Simulation summary

Calculations on LiBiI4 (C2/m, No. 12) with PBE+D3(BJ) yield an E_form of -1.01 eV atom⁻¹.

With PET-MAD-S 1.6 (machine-learned potential), we obtain for ScTaInC (P3m1, No. 156) (ordered, space group P3m1, 17% unlike pairs) a shear sound speed (polycrystalline) of 2.743 km/s and a θD from the mean sound velocity of 354.6 K.

Calculations on WSTe (P63mc, No. 186) with PBE+D3(BJ) yield a mass density of 9.364 g/cm³, a nearest-neighbor distance averaged over all atoms of 2.520 angstrom, a unit-cell parameter a of 3.314 angstrom, a length of lattice vector c of 12.81 angstrom and an average distance from the W site to its 6 nearest neighbors of 2.569 angstrom.

With PBE, we obtain for CrMnAs2 (P-3m1, No. 164) a volume of 16.1 A^3/atom.

With PBEsol, we obtain for TaV3O8 (Amm2, No. 38) (under uniaxial strain of -1% in the [010] direction) a volume of 12.0 A^3/atom.

With PBEsol, we obtain for marcasite-type FeP2 (biaxially strained by +1.5% in the (001) plane) an average electron effective mass of 1.04 mₑ.

Calculations on ordered MoSe1.75Te0.25 (Cm, No. 8) (under uniaxial strain of +2% in the [001] direction) with r2SCAN+D3(BJ) yield a calculated energy band gap of 0.82 eV.

With PBE, we obtain for ordered TiSi0.875Ge0.125 (P2/m, No. 10) (under uniaxial strain of -2.4% in the [100] direction) (remark: doubtful) an E(ε) − E(0) of 2.270 meV/atom.

Calculations on TaWGe2Si2 (C2/m, No. 12) (biaxially strained by +3% in the (010) plane) with PET-MAD-S 1.6 (machine-learned potential) yield a volume of 15.3 A^3/atom.

With LDA, we obtain for Al4PAs3 (Amm2) a mh* (harmonic average over directions) of 0.257 mₑ.

Calculations on ordered Ta0.5Nb0.5P (C2, No. 5) (chemically ordered, C2) with PBEsol yield an E_form of -1.07 eV atom⁻¹.

With PBEsol, we obtain for ZnSnO3 (R32, No. 155) (P = 10 GPa) a volume of 10.9 A^3/atom.

With PBE, we obtain for ordered Cs0.5Li0.5I (P-3m1, No. 164) a calculated energy band gap of 3.50 eV.

Calculations on BaSrTi2O6 (P4mm, No. 99) with r2SCAN (remark: doubtful) yield an average electron effective mass of 0.65 mₑ.

Calculations on ordered GaP0.6As0.4 (R3m, No. 160) (under uniaxial strain of -4.5% in the [1-100] direction, other dimensions fixed) with vdW-DF2 yield a calculated minimum direct energy gap of 0.777 eV. Measurements on GaP0.6As0.4 (alloy, F-43m) find a smallest direct gap of 2.16 eV (polycrystal, 1e+17 carriers per cm³, 300 K, electroreflectance).

With PBE+D3(BJ), we obtain for YVN2Br2 (R3m, No. 160) an average electron effective mass of 5.71 mₑ.